Simulation summary

Cleavage on the (110) plane of NbC (Fm-3m) (cut between atomic planes 1.58 Å apart, with Nb and C outermost on both sides) was studied in r2SCAN (remark: r2SCAN probably overstates the clean faces' magnetism), where its traction at a rigid opening displacement of 0.15 Å equals 25.6 GPa, its traction at a rigid opening displacement of 0.3 Å equals 40.3 GPa, its traction at a rigid opening displacement of 0.45 Å equals 47.0 GPa, its traction at a rigid opening displacement of 0.6 Å equals 48.3 GPa, its traction at a rigid opening displacement of 0.8 Å equals 44.9 GPa and its traction at a rigid opening displacement of 1.05 Å equals 37.2 GPa.
Within r2SCAN, (110) cleavage through a layer of interstitial H in InP (indium monophosphide) (F4̄3m, #216) (hydrogen sheet of 4.05 atoms per nm², i.e. 1 per primitive 1×1 cell, uncharged cell, split between atomic planes separated by 2.09 Å, each half ending in indium and phosphorus) is found to have a traction at a rigid opening displacement of 0.25 Å of 8.93 GPa, a traction at a rigid opening displacement of 0.45 Å of 11.3 GPa, a traction at a rigid opening displacement of 0.55 Å of 11.5 GPa, a traction at a rigid opening displacement of 0.65 Å of 11.3 GPa, a traction at a rigid opening displacement of 0.9 Å of 9.83 GPa and a traction at a rigid opening displacement of 1.4 Å of 5.75 GPa.
Mode I cleavage on (110) in TiN (titanium(III) nitride) (Fm3̄m, #225) (cleavage across an interplanar gap of 1.50 Å, exposing Ti and N atoms on each side) was studied in r2SCAN (remark: r2SCAN probably overstates the clean faces' magnetism), where its traction at a rigid opening displacement of 0.15 Å equals 26.5 GPa, its traction at a rigid opening displacement of 0.3 Å equals 40.7 GPa, its traction at a rigid opening displacement of 0.45 Å equals 46.3 GPa, its traction at a rigid opening displacement of 0.54 Å equals 47.1 GPa, its traction at a rigid opening displacement of 0.6 Å equals 46.8 GPa and its traction at a rigid opening displacement of 0.8 Å equals 42.8 GPa.
Mode I cleavage on (0001) in La₂O₃ (lanthanum sesquioxide) (P3̄m1, #164) (A-type structure, cut between atomic planes 1.79 Å apart, with O outermost on both sides) was studied in r2SCAN, where its traction at a rigid opening displacement of 0.15 Å equals 9.16 GPa, its traction at a rigid opening displacement of 0.3 Å equals 12.7 GPa, its traction at a rigid opening displacement of 0.45 Å equals 13.4 GPa, its traction at a rigid opening displacement of 0.6 Å equals 12.5 GPa, its traction at a rigid opening displacement of 0.8 Å equals 10.6 GPa and its traction at a rigid opening displacement of 1.05 Å equals 7.90 GPa.
Mode I cleavage on (100) in Ag (metallic silver) (Fm3̄m, #225) (cut across the 2.05 Å interlayer gap) was studied in r2SCAN, where its traction at a rigid opening displacement of 1.4 Å equals 7.50 GPa, its traction at a rigid opening displacement of 1.9 Å equals 4.44 GPa, its traction at a rigid opening displacement of 2.6 Å equals 1.95 GPa and its traction at a rigid opening displacement of 3.6 Å equals 0.46 GPa.
Mode I cleavage on (001) in TiSi₂ (titanium disilicide) (Fddd, #70) (C54 phase, b < a < c, cleaved at the 2.13 Å interlayer spacing, both surfaces terminated by Ti and Si) was studied in r2SCAN, where its traction at a rigid opening displacement of 0.15 Å equals 20.3 GPa, its traction at a rigid opening displacement of 0.3 Å equals 31.3 GPa, its traction at a rigid opening displacement of 0.45 Å equals 35.4 GPa, its traction at a rigid opening displacement of 0.51 Å equals 35.7 GPa, its traction at a rigid opening displacement of 0.6 Å equals 35.0 GPa and its traction at a rigid opening displacement of 0.8 Å equals 29.1 GPa.
Within r2SCAN, mode I cleavage on (110) in WSi₂ (tungsten silicide) (I4/mmm, #139) (C11b-type structure, split across a 2.27 Å interlayer gap, exposing tungsten and silicon on each face) is found to have a traction at a rigid opening displacement of 1.05 Å of 28.7 GPa, a traction at a rigid opening displacement of 1.4 Å of 17.9 GPa, a traction at a rigid opening displacement of 1.9 Å of 7.25 GPa, a traction at a rigid opening displacement of 2.6 Å of 2.52 GPa and a traction at a rigid opening displacement of 3.6 Å of 0.66 GPa.
Within r2SCAN, cleavage on the (110) plane of SiC (F-43m) (cut between atomic planes 1.54 Å apart, with Si and C outermost on both sides) is found to have a traction at a rigid opening displacement of 0.15 Å of 31.5 GPa, a traction at a rigid opening displacement of 0.3 Å of 48.6 GPa, a traction at a rigid opening displacement of 0.45 Å of 56.2 GPa, a traction at a rigid opening displacement of 0.6 Å of 57.9 GPa, a traction at a rigid opening displacement of 0.8 Å of 54.5 GPa and a traction at a rigid opening displacement of 1.05 Å of 45.7 GPa.
Cleavage through a sheet of Zr on Cu sites in the (111) plane of Cu (Fm-3m) (4.52 Zr per nm² or 1 per 4 primitive cells of the plane, neutral cell, cut between atomic planes 2.06 Å apart) was studied in r2SCAN, where its traction at a rigid opening displacement of 2.2 Å equals 3.42 GPa.
Within r2SCAN, cleavage on the (311) plane of CaF2 (Fm-3m) (fluorite-type structure, a corrugated cut whose sides interlock by 0.82 Å, with F outermost on both sides) (remark: this cut was chosen for its relaxed work, and a flat one may break fewer bonds) is found to have a traction at a rigid opening displacement of 1.05 Å of 11.4 GPa, a traction at a rigid opening displacement of 1.4 Å of 7.89 GPa, a traction at a rigid opening displacement of 1.9 Å of 3.97 GPa, a traction at a rigid opening displacement of 2.6 Å of 1.46 GPa and a traction at a rigid opening displacement of 3.6 Å of 0.33 GPa.
Within r2SCAN, mode I cleavage on (100) in TaC (tantalum(IV) carbide) (Fm3̄m, #225) (cleavage across an interplanar gap of 2.23 Å, exposing Ta and C atoms on each side) is found to have a traction at a rigid opening displacement of 0.15 Å of 25.5 GPa, a traction at a rigid opening displacement of 0.3 Å of 35.8 GPa, a traction at a rigid opening displacement of 0.39 Å of 37.0 GPa, a traction at a rigid opening displacement of 0.45 Å of 36.6 GPa, a traction at a rigid opening displacement of 0.6 Å of 33.5 GPa and a traction at a rigid opening displacement of 0.8 Å of 26.8 GPa.
Within r2SCAN, mode I cleavage on (111) in PtAl₂ (platinum dialuminide) (Fm3̄m, #225) (C1 (fluorite) structure, split across an interplanar gap of 1.70 Å, exposing aluminum on each side) is found to have a traction at a rigid opening displacement of 1.05 Å of 13.8 GPa, a traction at a rigid opening displacement of 1.4 Å of 9.86 GPa, a traction at a rigid opening displacement of 1.9 Å of 5.59 GPa, a traction at a rigid opening displacement of 2.6 Å of 2.30 GPa and a traction at a rigid opening displacement of 3.6 Å of 0.57 GPa.